| compound | symmetry | system | theory | remark | result |
|---|---|---|---|---|---|
| intermetallic MnFeAu₂ | Pmmm | lattice fixed to that of MnFePt₂ | r²SCAN | - | D(E) averaged from about 0.4 eV below to about 0.4 eV above EF 0.607 states/eV per atom; largest local magnetic moment (spin contribution) 3.914 μ_B |
| niobium tungsten sulfide NbW₃S₈ | Pmm2 | - | LAK | - | D(E) averaged from about 0.4 eV below to about 0.4 eV above EF 0.207 states/eV per atom |
| Ta3Nb3CN5 | Cm | - | GGA-PBEsol | - | D(E) averaged from about 0.4 eV below to about 0.4 eV above EF 0.271 states/eV per atom |
| Al₃Ti₂N₃O₄ | I4̄m2 | - | LAK | doubtful | D(E) averaged from about 0.4 eV below to about 0.4 eV above EF 0.301 states/eV per atom |
| tantalum niobium vanadium nitride Ta₃Nb₂VN₆ | P6̄ | - | r²SCAN | - | D(E) averaged from about 0.4 eV below to about 0.4 eV above EF 0.152 states/eV per atom |
| intermetallic IrAgCuAl₉ | P4mm | (001) in-plane biaxial strain of +1.5% | PBEsol+SOC | - | D(E) averaged from about 0.4 eV below to about 0.4 eV above EF 0.350 states/eV per atom |
| Ba₄MoWCr₂O₁₂ | I4/mmm | - | LDA | not the ground state | D(E) averaged from about 0.4 eV below to about 0.4 eV above EF 0.345 states/eV per atom; near-EF spin polarization 28.04 %; largest local magnetic moment (spin contribution) 2.119 μ_B |
| intermetallic MnFe₂Pd₄Pt₅ | Pmm2 | uniaxial [010] strain of -1% | r²SCAN | - | D(E) averaged from about 0.4 eV below to about 0.4 eV above EF 0.656 states/eV per atom; near-EF spin polarization -19.24 %; largest local magnetic moment (spin contribution) 4.008 μ_B |
| VAsCl | Amm2 | (100) in-plane biaxial strain of -1.5% | rVV10 | - | D(E) averaged from about 0.4 eV below to about 0.4 eV above EF 0.647 states/eV per atom; near-EF spin polarization 6.16 % |
| Ta3AlC2 | P63/mmc | +3% uniaxial strain along [0001], other dimensions held | LDA | - | D(E) averaged from about 0.4 eV below to about 0.4 eV above EF 0.193 states/eV per atom; tension-positive uniaxial stress 11.16 GPa |
| ZrNi4As2 | P42/mnm | -1% biaxial strain in the (001) plane | GGA-PBEsol | - | D(E) averaged from about 0.4 eV below to about 0.4 eV above EF 0.704 states/eV per atom; strain energy per atom 2.189 meV/atom; half-trace of the in-plane stress tensor (compression negative) -2.718 GPa |
| Ni8SiGe7 | Pm | +1.6% biaxial strain in the (001) plane | GGA-PBEsol | doubtful: the average over energy may be far from the value at the Fermi level itself, and can even change the other way | D(E) averaged from about 0.4 eV below to about 0.4 eV above EF 0.295 states/eV per atom |
| Pt2NiAg2Cu7 | Pmmm | -3.6% biaxial strain in the (001) plane, other dimensions held | GGA-PBEsol | - | D(E) averaged from about 0.4 eV below to about 0.4 eV above EF 0.441 states/eV per atom; strain energy per atom 45.39 meV/atom; half-trace of the in-plane stress tensor (compression negative) -17.00 GPa |
| intermetallic ThPd₄Al₈ | I4/mmm | - | AM05 | - | D(E) averaged from about 0.4 eV below to about 0.4 eV above EF 0.341 states/eV per atom |
| Nb3Ru2Al7 | Fmmm | -1.5% biaxial strain in the (100) plane | GGA-PBE | - | D(E) averaged from about 0.4 eV below to about 0.4 eV above EF 0.695 states/eV per atom |
| intermetallic La₃Pt₃Bi₄ | I4̄3d | - | GGA-PBEsol | - | D(E) averaged from about 0.4 eV below to about 0.4 eV above EF 0.787 states/eV per atom |